Computed values

ωB97X-D3(BJ) gives the post-reactive complex for HfF$_{4}$ + Al(CH$_{3}$)$_{3}$ → Hf(CH$_{3}$)F$_{3}$ + Al(CH$_{3}$)$_{2}$F (ligand exchange, gas phase) (multiplicity: singlet) a separation of the aluminum and fluorine atoms between which the reaction forms a bond of 1.83 Å and an aluminum-fluorine bond order from Mayer analysis for the bond that the reaction forms of 0.56. harmonic transition-state theory on rev-vdW-DF2 predicts that the dissociation of adsorbed CCCHCHCHO into adsorbed CCCHCCHO and H on Cu(111) (remark: this method missed its lab check on barriers) has a log10 of the forward rate constant in s⁻¹ at 200 °C of 2.7, a log10 of the forward rate constant in s⁻¹ at 300 °C of 4.4, a log10 of the forward rate constant in s⁻¹ at 400 °C of 5.6 and a base-10 logarithm of the per-site reverse rate constant in s⁻¹ at 300 °C and unit coverages of 7.1. HSE06 on r2SCAN geometries gives an O atom (bonded to 1 In and 2 Ga; 3.07 Å from the defect) at an O vacancy (charge 0; the missing O was bonded to 1 In, 1 Ga and 1 Zn; nearest metals Ga at 1.4 Å, Zn at 1.8 Å, In at 2.2 Å, Zn at 3.0 Å and In at 3.5 Å) in low-density amorphous InGaZnO$_{4}$ (5.24 g/cm³) (remark: such values missed their lab check; a learned potential made the glass) a ¹⁷O C_Q of 5.51 MHz. a collision-limit estimate on ωB97M(2)//PBE0-D3(BJ) predicts that the gas-phase reaction Sn(NMe2)3(OH) → Sn(NMe2)3 + OH (remark: not checked against measurements) has a log10 of an upper bound on the high-pressure rate constant in s⁻¹ at 200 °C of -23.3, a log10 of an upper bound on the high-pressure rate constant in s⁻¹ at 300 °C of -16.2 and a log10 of an upper bound on the high-pressure rate constant in s⁻¹ at 400 °C of -11.2. rev-vdW-DF2 predicts that Br substituting for one Ta atom at a depth of 4.0 Å in Al-terminated Al$_{3}$Ta(110) (Br displaced from the lattice site after relaxation) (remark: this method missed its lab check on pure metals) has a substitution energy of Br for Ta (Br referenced to gas-phase HBr minus ½ H$_{2}$, Ta to solid Ta) of 3.05 eV. B3LYP-D4/C-PCM predicts that the first transition state in the aqueous cleavage of the Si-N bond of Si(CH3)(NH2)2-NHSiH3 (a cluster model of SiCN) by HF2⁻ (3 further explicit waters, etchant at 1 mol/L, associative path; at this point: Si-F forms) has a Si-N bond distance (bond to the leaving group) of 1.717 Å, a magnitude of the imaginary wavenumber of 92 cm^-1, a bond-forming Si–F distance of 2.310 Å and a forming bond–leaving group bond angle of 79 °. r2SCAN+rVV10//rev-vdW-DF2 gives decomposition of adsorbed Ti(HI)(NH)I$_{2}$ to adsorbed Ti(NH)I$_{2}$ and adsorbed HI on N/Ti-terminated TiN(100) (remark: this method puts whole depositions too far uphill) a ΔE$_{r}$ (each adsorbed species calculated separately) of 0.07 eV. LAK + Landauer transport predicts that the HCP Os(0001)–FCC Rh(111) contact (listed bottom to top, strain ≤ 0.9%, close-packed rows parallel) (remark: the same calculation in r2SCAN missed its lab check; an idealized interface) has a specific resistance (resistance × area) of 0.518 fΩ m², a mean reflection coefficient for electrons arriving from the bottom Os layer of 35.8 %, an average reflection probability R for electrons incident from the upper Rh side of 58.7 % and a Landauer G/A of 0.9116 ×10¹⁵ S/m². HSE06 on r2SCAN+rVV10 geometries predicts that polar orthorhombic (Pca21) Hf0.5Zr0.5O2 with V on 12.5% of the cation sites and N on 6.25% of the anion sites (stress-free, one quasi-random Hf14Zr14V4O60N4 cell, lowest unconstrained path found for polarization reversal in 32 formula units) has a theoretical electronic band gap (at the transition state) of 3.41 eV. PW6B95-D3(BJ)//ωB97X-D3(BJ) gives the reactant complex of the gas-phase abstraction Ni(acac)2 + OH → Ni(CH3C(O)CHC(CH2)O)(acac) + H2O (quartet; acac: acetylacetonate) (remark: not checked against measurements; a ground state's spin is unsure) a 298 K enthalpy referenced to the isolated reactants of -88.0 kJ/mol. RPBE//r2SCAN+rVV10 predicts that the reaction NH3(g) → NH2* + H* (dissociative adsorption; NH2 goes to the Ga atom and H to the N atom) at two bonded surface atoms (bare Ga and bare N) on bare GaN (10-10) slab subjected to −3.0% in-plane strain (surface cell area 1.24 nm²) (remark: r2SCAN+rVV10 missed its lab check on barriers) has a forward reaction barrier from the adsorbed state of 0.88 eV, a transition-state energy relative to the separated reactants of -0.23 eV and a reverse activation energy of 1.61 eV. a mean-field microkinetic model on r2SCAN+rVV10//rev-vdW-DF2 (worse than guessing on published processes) predicts that thermal ALD of Mo on Mo(110) from Mo(acac)3, then AlH3(N(CH3)3) (doses: 10 Pa for 2 s then 100 Pa for 10 s, with 5 s purges, acac: acetylacetonate) (remark: this model missed its lab check; the precursor already loosens a ligand as it lands; the model has no sink for the precursor's carbon, so any that stays limits growth; the cycles deposit an excess of the co-reactant's metal, with solid Al2O3 favoured; the co-reactant alone keeps depositing its own metal) has a net per-cycle Mo growth at 100 °C of 0.00 atoms/nm², a net per-cycle Mo growth at 200 °C of 0.00 atoms/nm², a net per-cycle Mo growth at 300 °C of 0.00 atoms/nm² and a net per-cycle Mo growth at 400 °C of 0.00 atoms/nm². r2SCAN with HSE06 band edges predicts that yttrium substituting for lead ($\mathrm{Y_{Pb}}$) in tetragonal PbTiO$_{3}$ (growth conditions chosen to minimise the dopant's formation energy, chemical potentials of -6 eV (Y) and 0 eV (Pb) referenced to the elements) (remark: not checked against measurements) has an energy of formation for net charge +1 with the electron chemical potential at the VBM of -1.62 eV, an energy of formation for net charge 0 with the electron chemical potential at the VBM of 1.34 eV and a formation energy with the Fermi level at midgap of -0.10 eV. r2SCAN+rVV10 predicts that a substrate-free HfO$_{2}$ film 6 cation layers thick, cut parallel to the (001) plane of the monoclinic P21/c crystal (2 H$_{2}$O adsorbed on each surface per 26 Å² cell) (remark: not checked against measurements) has an average bond length in cation layer 1 from the surface (averaged over both surfaces) of 2.131 Å, an average bond length in cation layer 2 from the surface (averaged over both surfaces) of 2.123 Å and an average bond length in cation layer 3 from the surface (averaged over both surfaces) of 2.125 Å. scalar-relativistic PBE0 gives the isolated neutral B–Lu diatomic system (lowest electronic state obtained, classical binary collision, repulsive part of the potential only, energy in the centre-of-mass frame) (remark: not checked against measurements) a σ$_{m}$ at 100 eV of 2.46 Å², a σ$_{m}$ at 300 eV of 1.44 Å², a σ$_{m}$ at 1000 eV of 0.691 Å² and a σ$_{m}$ at 3000 eV of 0.315 Å². LAK on r2SCAN geometries gives an O atom (bonded to 1 In, 1 Ga and 2 Zn; 3.80 Å from the defect) at interstitial H (charge -1; as a hydroxyl; nearest metals In at 2.5 Å, In at 2.6 Å, In at 2.6 Å, In at 2.7 Å and Zn at 3.4 Å) in amorphous indium gallium zinc oxide with an atomic ratio of In:Ga:Zn = 5:1:3 (remark: such values missed their lab check; a learned potential made the glass; it may ionize in a larger cell; metals trap two of the electrons, and in HSE06 such forms are almost never as stable as charge +1; includes a lasting rearrangement of the glass) a ¹⁷O C_Q of -1.90 MHz. HSE06-D3(BJ)//r2SCAN+rVV10 gives GaF3(01-12) with one added GaF3 unit (2.01 nm² cell) a vacuum-referenced valence-band maximum (VBM) of the slab of -11.37 eV and a lowest unoccupied state of the slab, referenced to the vacuum level of -5.35 eV. r2SCAN+rVV10 predicts that the reaction O-H* + SiH3(NSi2H6) → O-SiH3* + disilazane on amorphous SiO2 with 4.1 OH per nm² (1.45 nm² cell) (remark: one patch of a glass that a learned potential made; the slab has a lower form) has a product-state length of the newly formed Si–O bond of 1.66 Å and a product-state length of the newly formed H–O bond of 0.97 Å. optB88-vdW//rev-vdW-DF2 gives the dissociation of adsorbed CNH into adsorbed CN and H on Co(0001) (remark: the same calculation in rev-vdW-DF2 missed its lab check) an activation barrier relative to the adsorbed reactant of 0.80 eV. RPBE//rev-vdW-DF2 predicts that the TiI4 + AlH3 → AlH3I + TiI3 reaction with all species adsorbed on Al-terminated Al3Ti(110) (remark: no saddle was found on the path) has a forward barrier on the proposed reaction coordinate, measured from the reactants adsorbed apart from each other of 0.71 eV. r2SCAN-D4//ωB97X-D3(BJ) predicts that gaseous SnCl(NMe2)2 (name: chlorobis(dimethylamido)tin) (remark: not checked against measurements; a ground state's spin is unsure) has an IP_ad of 7.21 eV. rev-vdW-DF2 on r2SCAN+rVV10 geometries predicts that the reaction Zr-O + H2O → Zr-OH + H-O of one molecule with one Zr-O bond in ZrO$_{2}$ (amorphous) (3-bond average, typical sites) (remark: the same calculation in r2SCAN+rVV10 missed its lab check on reaction energies; a learned potential made the glass; the search is unsure in glasses with a metal; at some sites the attacked bond doesn't fully break) has an energy change on reaction, starting from the free gas and the gas-free glass (negative when favoured) of 0.33 eV. HSE06 on r2SCAN geometries predicts that an O atom (bonded to 3 In; to 4 In without the defect; 3.79 Å from the defect) at interstitial H (charge -1; as a hydroxyl; nearest metals Ga at 2.4 Å, Zn at 2.5 Å, Zn at 2.5 Å, In at 2.5 Å and Zn at 2.6 Å) in amorphous indium gallium zinc oxide with an atomic ratio of In:Ga:Zn = 2:1:3 (remark: such values missed their lab check; a learned potential made the glass; it may ionize in a larger cell; metals trap two of the electrons, and in HSE06 such forms are almost never as stable as charge +1; includes a lasting rearrangement of the glass) has a ¹⁷O C_Q of 3.94 MHz. PBE0-D3(BJ)/SMD//B3LYP-D4 gives the aqueous cleavage of the Si-Si bond of SiH-Si across the dimer of a nine-atom cage cut from Si(100) and capped with H (a cluster model of silicon) by water (adduct-free direct route in pure H₂O, 3 explicit waters in addition to the reactants) (remark: this method missed its lab check) a Gibbs free energy barrier at 25 °C (largest rise from the reactants or any preceding minimum) of 92.0 kJ/mol and a log10 of the reaction rate per bond in 1/s from the Eyring equation for pure water at 25 °C of -3.3.